DFT results

crystal; space group; case; functional; remark; substitution energy [eV]
Y₃Sc₃In₂N₈; P2/m, monoclinic; P substitutional on N (next to 1 In, 2 Sc and 3 Y), substituted fraction x = 1/16; r²SCAN+D3(BJ)-ATM; -; 2.56
La6As3TeSe2; P-1; S substituting for Se, 1 in 6; DFT-PBEsol; -; -0.21
WIrRh₂; Amm2, orthorhombic; Mo substitutional on W (site 2 of 2), substituted fraction x = 1/8; vdW-DF-cx; doubtful: it includes the strain energy of another functional's geometry; 0.08
copper gallium telluride; P3m1, trigonal; I substitutional on Te (next to 3 Cu and 1 Ga), substituted fraction x = 1/18; DFT-PBEsol; -; 0.20